Computed values

potassium mercury tin selenide (K₂HgSnSe₄) in I4̄2m, #121, Bi_Hg, 1 in 4 / PET-OMat-S (machine-learned potential) / substitution energy 0.26 eV
Ca₃Y₃As₂PS₃ in Cm, #8 / DFT-PBEsol / polycrystalline transverse sound velocity 3.426 km s⁻¹ / elastic-constant Debye temperature TD 396.5 K
barium thallium molybdenum oxide (BaTl₂Mo₂O₈) in R3̄m, #166 / SevenNet-0 (machine-learned potential) / single-crystal elastic constant C11 26.44 GPa / single-crystal elastic constant C12 28.65 GPa / single-crystal elastic constant C13 18.81 GPa / single-crystal elastic constant C33 55.36 GPa / single-crystal elastic constant C44 4.10 GPa
Ga₆PAs₅ in Pm, #6, Te_As (site 3 of 5), 1 in 10 / DFT-HSE06 / theoretical largest Eg near the Fermi energy 1.259 eV / theoretical occupied-unoccupied gap 0.000 eV
intermetallic YRhCd₄ in F4̄3m, #216 / SOGGA / bulk modulus K 102 GPa
ZrNbSb in I4/mmm, (001) surface, 22.3 Å film / mBEEF (remark: doubtful: it includes the strain energy of another functional's geometry) / surface energy per unit area 0.97 J m-2
silver copper tin selenide (Ag₂CuSnSe₄) in I4̄2m, #121, (100) facet, 14.2 Å film / DFT-r2SCAN / DOS within ~0.2 eV of EF 0.499 states/eV per atom
calcium bismuth tin oxide (CaBi₂SnO₆) in R3, #146, N_O (4-fold site), 1 in 18 / r2SCAN+D3(BJ)-ATM / net μ_spin per cell 1 μB / largest atomic spin magnetic moment 0.605 μB
strontium copper gallium nitride (SrCuGaN) in P4/nmm, #129, (100) facet, 3.7 Å film / DFT-PBEsol / E_vac − EF 2.47 eV
Na4OBr2 in I4/mmm / DFT-PBEsol / static dielectric constant κ 9.1
chromium triiodide (CrI₃), nanosheet / HISS / conduction band minimum below the vacuum level 4.46 eV
intermetallic MgZr₆Bi₂ in P31m, #157, V_Bi⁰, 27-atom cell / DFT-PBEsol / DOS within ~0.4 eV of EF 0.989 states/eV per atom